CH3CH2CH3 on the Co/Si-terminated (100) surface of CoSi was studied in rev-vdW-DF2, where its d(C–C) in the adsorbate equals 1.52 angstrom. CH3CH(CH3)CH3 on the Al/Ni-terminated (110) surface of NiAl was studied in rev-vdW-DF2, where its d(C–C) in the adsorbate equals 1.53 angstrom.